DFT results

beta-silicon nitride, substitutional rhenium on the silicon site, net magnetization 2 μB (q = +1), 1 μB (q = 0) | r2SCAN | ΔQ (+1/0): 1.75 amu^½ Å | largest atomic displacement between the +1 and 0 charge states: 0.11 Å
monoclinic HfO2 in P21/c, interstitial H next to interstitial N, net spin 1 μB at charge -1 and 0 μB at charge -2, in a metastable form at charge -2 | HSE06 (remark: one charge is never the lowest (negative U); the same atoms are lower as another defect) | ΔQ (-1/-2): 3.88 amu^½ Å | largest atomic displacement between the -1 and -2 charge states: 0.28 Å
monoclinic zirconia, substitutional tungsten on the zirconium site, net magnetization 1 μB (q = +1), 2 μB (q = 0) | HSE06 | ΔQ (+1/0): 1.63 amu^½ Å | largest atomic displacement between the +1 and 0 charge states: 0.11 Å
gallium nitride, interstitial iridium atom, net magnetization 1 μB (q = 0), 0 μB (q = -1) | DD-r2SCAN | ΔQ (0/-1): 1.89 amu^½ Å | largest atomic displacement between the 0 and -1 charge states: 0.16 Å
hexagonal La2O3 in P-3m1, vacancy of O, on the O site with 6 La neighbours at a mean 2.73 Å, net spin 1 μB at charge +1 and 0 μB at charge 0 | r2SCAN | ΔQ (+1/0): 1.92 amu^½ Å | largest atomic displacement between the +1 and 0 charge states: 0.07 Å
sinoite (disilicon dinitride oxide), silicon vacancy, net magnetization 1 μB (q = +1), 0 μB (q = 0) | r2SCAN | ΔQ (+1/0): 1.82 amu^½ Å | largest atomic displacement between the +1 and 0 charge states: 0.31 Å
zircon-type hafnium silicate, oxygen vacancy, net magnetization 0 μB (q = -2), 1 μB (q = -3) | DD-r2SCAN (remark: the spin is unsure; a lower electronic state was found) | ΔQ (-2/-3): 1.86 amu^½ Å | largest atomic displacement between the -2 and -3 charge states: 0.12 Å
zinc-blende Si0.5Ge0.5 in F-43m, No. 216, substitutional iron on the silicon site, ordered compound, not a random alloy, M_tot(q = 0) = 4 μB, M_tot(q = -1) = 5 μB | HSE06 (remark: the spin is unsure) | ΔQ (0/-1): 1.25 amu^½ Å | largest atomic displacement between the 0 and -1 charge states: 0.06 Å
near-interfacial V_O in an amorphous Al2O3/In3GaZn2O8 bilayer, both layers amorphous, interface 1, depth 5.2 Å into a-Al2O3, 4 aluminum neighbors | HSE06 (remark: one site in one model; one charge is only metastable; a nearby site is lower; a lower state of another sort isn't counted; a lower structure may be missing; this method missed its lab check; includes rebonding) | ΔQ (+2/0): 14.7 amu^½ Å
interstitial H near the interface of a-SiO2 on a-InGaZnO4 (interface model 2), host a-InGaZnO4, depth from interface 2: 0.8 Å, bonded neighbors: 1 O at q = +1, 1 Ga and 1 In at q = -1 | HSE06 (remark: one site in one model; one charge is only metastable; the glass itself may hold the carrier; its depth differs with its charge; this method missed its lab check; includes rebonding) | ΔQ (+1/-1): 10.2 amu^½ Å
germanium, interstitial manganese atom, net magnetization 5 μB (q = +2), 4 μB (q = +1) | DD-r2SCAN | ΔQ (+2/+1): 1.70 amu^½ Å | largest atomic displacement between the +2 and +1 charge states: 0.08 Å
IGZO in P2/m, No. 10, defect pair of the oxygen vacancy and substitutional nitrogen on the oxygen site, cation-ordered, O sites with 2 Ga + 2 Zn (mean 2.03 Å) and 3 In + 1 Zn (mean 2.12 Å) neighbours, moment 0 μB in charge state +3 and 1 μB in charge state +2 | DD-r2SCAN (remark: one charge is never the lowest (negative U); the pair isn't bound at some charges) | ΔQ (+3/+2): 10.05 amu^½ Å | largest atomic displacement between the +3 and +2 charge states: 1.73 Å
α-quartz silica, defect pair of an interstitial hydrogen atom and substitutional magnesium on the silicon site, net magnetization 1 μB (q = +2), 0 μB (q = +1) | r2SCAN (remark: it has rearranged away from the named sites; the same atoms are lower as another defect; one charge would lose its carrier to a band) | ΔQ (+2/+1): 2.41 amu^½ Å | largest atomic displacement between the +2 and +1 charge states: 0.23 Å
bixbyite In2O3 in Ia-3, Cu on In's site, on the In site with 6 O neighbours at a mean 2.19 Å, net spin 2 μB at charge 0 and 1 μB at charge -1, in a metastable form at charge 0 | DD-r2SCAN | ΔQ (0/-1): 2.44 amu^½ Å | largest atomic displacement between the 0 and -1 charge states: 0.27 Å
O vacancy near the interface of SiO2 on polar 4H-SiC surfaces, 3.4 Å into the amorphous SiO2 from interface 1, the Si face (0001) of 4H-SiC against SiO2, site bonded to 2 Si | HSE06 (remark: one site in one model; this method missed its lab check; includes rebonding) | ΔQ (+2/0): 16.1 amu^½ Å
monoclinic gallium oxide, substitutional nitrogen on the oxygen site, O site with 3 Ga ligands, mean bond length 1.91 Å, net spin moment 1 μB when the charge is +4 and 0 μB when it is +3 | r2SCAN (remark: it has rearranged away from the named sites; the same atoms are lower as another defect; one charge is never the lowest (negative U); the spin is unsure) | ΔQ (+4/+3): 3.18 amu^½ Å | largest atomic displacement between the +4 and +3 charge states: 0.32 Å
diamond cubic Si in Fd-3m, interstitial Re, net spin 0 μB at charge +1 and 1 μB at charge 0 | HSE06 | ΔQ (+1/0): 0.45 amu^½ Å | largest atomic displacement between the +1 and 0 charge states: 0.02 Å
4H-silicon carbide in P6_3mc, No. 186, substitutional gold on the silicon site, at the h site of Si, total magnetic moment 2 μ_B for q = -1 and 1 μ_B for q = -2 | HISS | ΔQ (-1/-2): 1.21 amu^½ Å | largest atomic displacement between the -1 and -2 charge states: 0.07 Å
an O vacancy near the interface of Hf0.5Zr0.5O2/SiO2 on Si(001), 0.8 Å into the amorphous SiO2 from interface 3, the second interface of SiO2 with Hf0.5Zr0.5O2, at a site bonded to 1 Hf + 1 Si + 1 Zr | HSE06 (remark: one site in one model; one charge is only metastable; the defect moves or rebonds away from this site; not converged with the cell's size; this method missed its lab check; includes rebonding) | ΔQ (+2/0): 11.0 amu^½ Å